Calculated properties

At the r²SCAN level, Ta27LiO27 in P4/mmm, tetragonal shows an atomic volume of 12.3 Å³/atom.

According to r²SCAN, MoZn2O5 in P2_12_12_1, orthorhombic has an atomic volume of 13.7 Å³/atom.

According to r²SCAN, IrLa2CaO6 in P2_1/m, monoclinic has an atomic volume of 14.7 Å³/atom.

According to r²SCAN+rVV10, WAu2SiTe5 in P1, triclinic has an atomic volume of 26.8 Å³/atom.

According to r²SCAN+rVV10, CrSiTeO7 in P1 has an atomic volume of 12.1 Å³/atom.

At the r²SCAN level, NbBiSrO5 in P2_1/c, monoclinic shows an atomic volume of 16.3 Å³/atom.

At the r²SCAN level, Ga3Zn2Ge5 in P2/c, monoclinic shows an atomic volume of 19.8 Å³/atom.

At the r²SCAN level, NbLi8Se6 in R-3, rhombohedral shows an atomic volume of 18.6 Å³/atom.